{"compound": "Ag₂ZnGeTe₄", "space_group": "I-42m", "method": "HSE12s", "remark": "doubtful", "calculated smallest direct gap [eV]": 0.458}